monoclinic Li₄Mn₃V(PO₄)₄ [Pm, monoclinic]
functional: r2SCAN+U
dE_g/dP: 18.0 meV/GPa
calculated band-gap deformation potential dE_g/d ln V: -1.68 eV
calculated volume deformation potential of the minimum direct band gap: -1.59 eV
volume dependence of the magnetic moment, ∂ln m/∂ln V: 0.05
bulk modulus −V(∂P/∂V): 93.2 GPa

monoclinic RbAgSb₂S₄ [C2/c, monoclinic]
functional: r2SCAN+rVV10
dE_g/dP: -81.1 meV/GPa
calculated band-gap deformation potential dE_g/d ln V: 1.62 eV
calculated volume deformation potential of the minimum direct band gap: 1.60 eV
bulk modulus −V(∂P/∂V): 20.0 GPa